First-principles data

| crystal | symmetry | system | functional | remark | result |
|---|---|---|---|---|---|
| SnPbGe4S2Te4 | Cm | - | PBEsol | - | atomic volume 25.8 A^3/atom |
| V6IrNi | Pm-3 | - | r2SCAN | - | formation energy from the elements -0.36 eV/atom |
| SrInF6 | Fm-3m | - | r2SCAN | - | lowest optical phonon frequency at Γ (imaginary shown as negative) 22.07 cm⁻¹ |
| Mo2B3 | Imm2 | - | HSE12s | - | calculated bandgap energy 0.00 eV |
| Ni2Al | P-62m | - | r2SCAN | - | D_calc 7.035 g/cm^3; ⟨dNN⟩ 2.407 angstrom; unit-cell edge length a 6.726 angstrom; cell parameter along the c axis 2.610 angstrom; average Al-site bond length (9 nearest neighbors) 2.445 angstrom |
| CaAgSeCl | R-3m | under biaxial strain of -1.5% in the (0001) plane | MACE-MPA-0+D3(BJ) (machine-learned potential) | - | lowest optical phonon frequency at Γ (imaginary shown as negative) 48.17 cm⁻¹ |
| Cd2Be2S3Se | R3m | -1.5% uniaxial strain along [1-100], other dimensions held | sX-LDA | - | calculated direct band gap 2.166 eV |
| TlNaTeBr4Cl2 | C2 | - | rSCAN | doubtful | electron band mass 1.05 mₑ |
| HfPdAgAl | F-43m | at 20 GPa | SevenNet-0 (machine-learned potential) | - | lowest optical phonon frequency at Γ (imaginary shown as negative) 129.0 cm⁻¹ |
| CaLaAuGa | F-43m | - | PET-OMat-S (machine-learned potential) | without LO-TO splitting | top zone-centre optical mode 164 cm⁻¹ |
| TiPtAuLi | I-4m2 | constrained to the TiPtAuCu lattice | r2SCAN | - | resistivity ρ at 300 K 30.5 μΩ-cm |
| LaAg2ZnIn | Cmcm | - | HSE06 | - | formation energy from the elements -0.32 eV/atom |
| ScTaN2O | Fmm2 | - | PBEsol | - | lowest optical phonon frequency at Γ (imaginary shown as negative) 108.6 cm⁻¹; one-third of the trace of the high-frequency dielectric tensor 8.222; directionally averaged long-wavelength refractive index 2.868 |
| In2AlP3 | P3m1 | - | PBEsol | - | atomic volume 23.7 A^3/atom |
| LaSc2LuO6 | P3m1 | constrained to the LaY2LuO6 lattice | r2SCAN | - | calculated direct band gap 3.691 eV |
| InGa7Se6S2 | P3m1 | -2% uniaxial strain along [11-20] | MACE-MPA-0+D3(BJ) (machine-learned potential) | - | energy difference ΔE with respect to the unstrained lattice 2.429 meV atom⁻¹; stress along the uniaxial loading direction (positive for tension) -1.634 GPa |